Computed values

CsK$_{2}$F$_{3}$ in #164 by r²SCAN (remark: doubtful) -> hole conductivity effective mass (directional harmonic mean) 4.025 m₀
Fr2KYCl6 in Fm-3m by MS1 (remark: doubtful) -> hole conductivity effective mass (directional harmonic mean) 2.771 m₀
LiIrS2 in P3m1 by TASK -> hole conductivity effective mass (directional harmonic mean) 0.971 m₀
Sr$_{2}$CdAsSb in #36 by r²SCAN -> hole conductivity effective mass (directional harmonic mean) 0.348 m₀
Zr2HgI2Br2 in C2/m by r²SCAN -> hole conductivity effective mass (directional harmonic mean) 1.210 m₀
MgCd$_{2}$ZnSe$_{4}$ in #38 by r²SCAN -> hole conductivity effective mass (directional harmonic mean) 0.322 m₀
Ba3SrCa2S6 in Cm by r²SCAN -> hole conductivity effective mass (directional harmonic mean) 0.651 m₀, ω$_{max}$(Γ) of the simulation cell 279.0 cm-1, ΔH$_{mix}$ relative to Ba$_{2}$CaS$_{3}$ (P$\bar{3}$m1) and Sr$_{2}$CaS$_{3}$ (P$\bar{3}$m1) 7.389 meV per atom
In2Al3As3Sb2 in Imm2 by MS2 -> hole conductivity effective mass (directional harmonic mean) 0.179 m₀
ordered InP$_{0.875}$As$_{0.125}$ in #156 by GGA-PBEsol -> hole conductivity effective mass (directional harmonic mean) 0.137 m₀, G$_{H}$ 30.97 GPa, E$_{VRH}$ 80.21 GPa, second-order elastic constant C$_{11}$ 110.0 GPa, second-order elastic constant C$_{12}$ 47.80 GPa
CdMg3TeSSe2 in Amm2 by DFT-LDA -> hole conductivity effective mass (directional harmonic mean) 0.323 m₀
In$_{2}$Ga$_{2}$AsP$_{2}$Sb in #3 by sX-LDA -> hole conductivity effective mass (directional harmonic mean) 0.099 m₀, ΔH$_{mix}$ relative to In$_{2}$Ga$_{2}$P$_{3}$Sb (Cmm2) and In$_{2}$Ga$_{2}$As$_{3}$Sb (Cmm2) 1.927 meV per atom
Sr$_{4}$GeTeI$_{2}$ in #10 by HISS (remark: doubtful) -> hole conductivity effective mass (directional harmonic mean) 0.490 m₀
Li2TlSbBr6 in R-3 by r²SCAN -> hole conductivity effective mass (directional harmonic mean) 0.664 m₀
Li$_{2}$ZnBr$_{2}$Cl$_{2}$ in #35 by r2SCAN+D3(BJ) -> hole conductivity effective mass (directional harmonic mean) 1.100 m₀, ω$_{max}$(Γ) of the simulation cell 385.0 cm-1, ΔH$_{mix}$ relative to Li$_{2}$ZnBr$_{4}$ (P$\bar{4}$2m) and Li$_{2}$ZnCl$_{4}$ (P$\bar{4}$2m) 0.582 meV per atom
AlLiSe2 in I4/mcm by mTASK -> hole conductivity effective mass (directional harmonic mean) 0.668 m₀
Al$_{2}$NP in #26 by r²SCAN -> hole conductivity effective mass (directional harmonic mean) 0.449 m₀